crystal & symmetry & system & method & result \\
\hline
MgZn3Se4 & P-43m & Pd on Mg's site, an ordered alloy & HSE06 & d$_{NN}$(Pd–Se) at q = +1 2.47 Å; Pd off-site displacement, q = +1 0.01 Å; d$_{NN}$(Pd–Se) at q = 0 2.48 Å; Pd off-site displacement, q = 0 0.21 Å; d$_{NN}$(Pd–Se) at q = -1 2.52 Å; Pd off-site displacement, q = -1 0.02 Å \\
MgZnSe2 & P-4m2 & interstitial Pd, an ordered alloy & DD-RSH-CAM & d$_{NN}$(Pd–Se) at q = +2 2.74 Å; d$_{NN}$(Pd–Zn) at q = +1 2.67 Å; d$_{NN}$(Pd–Se) at q = 0 2.66 Å \\